Simulation summary

a-InGaZnO4 (cooling rate 3 K/ps), In atom (with a share of the trapped electrons; neighbours O at 2.20, 2.22 and 2.24 Å; nearest metal Zn at 2.96 Å; 3.88 Å from the defect) at interstitial H (charge -1; as a hydroxyl; nearest metals Zn at 2.3 Å, Ga at 2.3 Å, In at 2.5 Å, Ga at 2.8 Å and In at 2.8 Å) / LAK ΔSCF on r2SCAN geometries (remark: not checked against measurements; a learned potential made the glass; it may ionize in a larger cell; metals trap two of the electrons, and in HSE06 such forms are almost never as stable as charge +1; without the cell's charged background, about 0.2 eV higher per unit of positive charge) / EB(In 3d) − ⟨EB(In 3d, defect-free film)⟩: -0.51 eV